First-principles data

| Compound | Case | Method | Remark | 0 K thermochemical limit for the reaction [eV] |
|---|---|---|---|---|
| gas-phase electron-impact dissociative ionization e + Si₂H₆ → Si₂H₅⁺ + H + 2e | - | CCSD(T)//ωB97X-D3(BJ) | not checked against measurements | 11.40 |
| gas-phase dissociative electron attachment e⁻ + i-C3F7CN → i-C3F7⁻ + CN | parent molecule: heptafluoroisobutyronitrile | B2GP-PLYP-D3(BJ)//ωB97X-D3(BJ) | not checked against measurements | 2.30 |
| the gas-phase dissociative electron attachment e⁻ + MoCl4Br → MoCl4⁻ + Br | - | r²SCAN-D4//ωB97X-D3(BJ) | not checked against measurements | -1.00 |
| BeBr(g) + e⁻ → Be(g) + Br⁻(g) | - | CCSD(T)//ωB97X-D3(BJ) | not checked against measurements | -0.20 |
| gas-phase dissociative electron attachment e⁻ + SiMe2(OEt)2 → SiMe2(OEt)⁻ + OEt | - | PBE0-D3(BJ)//ωB97X-D3(BJ) | not checked against measurements; a structure keeps a stray imaginary mode | 4.02 |
| gas-phase ion-pair formation e⁻ + SiEt2Cl2 → SiEt2Cl⁺ + Cl⁻ + e⁻ | - | ωB97M-V//ωB97X-D3(BJ) | not checked against measurements | 7.86 |
| gas-phase electron-impact dissociative ionization e + SiF₂(NH₂) → SiF(NH₂)⁺ + F + 2e | - | CCSD(T)//ωB97X-D3(BJ) | not checked against measurements | 13.87 |
| gas-phase dissociative attachment (e + Al(NH₂)₂ → NH₂⁻ + Al(NH₂)) | - | B2GP-PLYP-D3(BJ)//ωB97X-D3(BJ) | not checked against measurements | 2.02 |
| gas-phase dissociative ionization e⁻ + HfCl(OEt) → Hf(OEt) + Cl⁺ + 2 e⁻ | - | ωB97M-V//ωB97X-D3(BJ) | not checked against measurements; the spin-orbit correction may lower a closed shell slightly too much | 18.24 |
| the gas-phase dissociative electron attachment e⁻ + C2F5Cl → C2F5 + Cl⁻ | parent molecule: chloropentafluoroethane | CCSD(T)//ωB97X-D3(BJ) | not checked against measurements | 0.10 |
| dipolar dissociation (DD) channel e + CF₃CH₂CF₃ → H⁻ + [CF₃CHCF₃]⁺ + e (gas phase, rearranged cation) | parent molecule: 1,1,1,3,3,3-hexafluoropropane | PBE0-D3(BJ)//ωB97X-D3(BJ) | not checked against measurements | 13.08 |
| gas-phase dissociative electron attachment e⁻ + HfCl(OMe)3 → HfCl(OMe)2 + OCH3⁻ | - | B2GP-PLYP-D3(BJ)//ωB97X-D3(BJ) | not checked against measurements | 3.74 |
| appearance of Cl⁺ from gaseous YCl₂Br under electron impact (co-products: YClBr + 2 e⁻) | - | PBE0-D3(BJ)//ωB97X-D3(BJ) | not checked against measurements | 18.21 |
| gas-phase dissociative electron attachment e⁻ + AlH(NHMe) → Al(NHMe) + H⁻ | - | ωB97M-V//ωB97X-D3(BJ) | not checked against measurements | 0.88 |
| electron-attachment-induced fragmentation of vapor-phase NbO₂Br into NbO₂⁻ and neutral Br | - | CCSD(T)//ωB97X-D3(BJ) | not checked against measurements; some of this molecule's thresholds have a large triples correction | 2.21 |
| electron-attachment-induced fragmentation of vapor-phase PH(CF₃) into P(CF₃)⁻ and neutral H | - | CCSD(T)//ωB97X-D3(BJ) | not checked against measurements | 1.44 |